First-principles data

With DFT-r2SCAN, we obtain for Ni₃Sb₂Se₂ in C2/m, #12 a CIELAB lightness L* of 81, a CIE 1976 a* coordinate of 0.00, a color parameter b* of 7 and a chroma in the CIE L*a*b* colour space of 7.
Calculations on HfNpO₆Sr₂ in C2/m, #12 with r2SCAN+U yield a mean atoms-in-molecules (AIM) charge on Sr of 1.62 e, a mean atoms-in-molecules (AIM) charge on Np of 2.47 e, a mean atoms-in-molecules (AIM) charge on Hf of 2.68 e and a mean atoms-in-molecules (AIM) charge on O of -1.40 e.
Calculations on AgPbSm in P6₃mc, #186 with DFT-r2SCAN yield a nearest-neighbour Ag–Pb distance of 2.87 Å and a nearest-neighbour Sm–Ag distance of 3.12 Å.
With DFT-r2SCAN, we obtain for BCo₄Y in P6/mmm, #191 a CIELAB lightness L* of 81, a CIE 1976 a* coordinate of 1, a color parameter b* of 4 and a chroma in the CIE L*a*b* colour space of 5.
Calculations on Sr4NiSb3O12 in Im-3m with r2SCAN+U yield a real part of the dielectric function at 633 nm of 2.3 and an imaginary part of the dielectric function at 633 nm of 1.4.
Calculations on CsRbAu2Hg2 in P-3m1 with DFT-r2SCAN yield a DOS at the Fermi level (SOC included) of 0.27 per eV per atom.
Calculations on BMo₄Si in P4/mcc, #124 with DFT-r2SCAN yield a resistivity–mean free path product along the worst axis of 13.8 ×10⁻¹⁶ Ω m².
With DFT-r2SCAN, we obtain for Al₁₃Mg₃ in Amm2, #38 a reflectivity at 450 nm of 89 %, a reflectivity at 550 nm of 88 %, a reflectivity at 633 nm of 85 % and a reflectivity at 650 nm of 84 %.
Calculations on DySnGe in Cmcm with DFT-r2SCAN yield a mean atoms-in-molecules (AIM) charge on Dy of 1.50 e, a mean atoms-in-molecules (AIM) charge on Sn of -0.50 e and a mean atoms-in-molecules (AIM) charge on Ge of -1.00 e.
Calculations on Cr₂O₈SbZr in Cmmm, #65 with r2SCAN+U yield a formation energy of -2.39 eV atom⁻¹.
With r2SCAN+rVV10, we obtain for Al₂BaSe₄ in I422, #97 a basal-plane hole effective mass of 1.6 m_e and a hole effective mass along the c axis of 1.4 m_e.
Calculations on In₁₁La₃Pt in P4/mmm, #123 with DFT-r2SCAN yield an interband ε2 at 0.5 eV of 78, an interband ε2 at 0.75 eV of 57, an interband ε2 at 1 eV of 44, an interband ε2 at 1.25 eV of 39, an interband ε2 at 1.5 eV of 32 and an interband ε2 at 2 eV of 25.
Calculations on ZrCd3 in Pm-3m with DFT-r2SCAN yield a ħω_p (intraband, unscreened) of 3.59 eV, an energy of the lowest plasmon mode of 10.34 eV, a solar absorptivity of the opaque material of 48 %, a luminous transmittance of a 10 nm thick film of 38 % and a mean interband ε″ (800–2500 nm) of 26.
Calculations on CsCaTaS4 in P21/m with r2SCAN+rVV10 yield a cell volume per atom of 29.6 Å³ per atom.
With DFT-r2SCAN, we obtain for IrZnZr in Cmcm, #63 a formation energy of -0.81 eV atom⁻¹.
With r2SCAN+rVV10, we obtain for Br₈Hg₂PdRb₂ in C2/m, #12 an electron DOS effective mass of 6.0 m_e, a conduction-band effective DOS at 300 K of 3.6e+20 cm^-3, an energy separation between the two lowest conduction bands of 0.72 eV, a hole eff. mass of 7.5 m_e, a valence band DOS mass of 8.4 m_e and a hole effective density of states (Nv) at 300 K of 6.1e+20 cm^-3.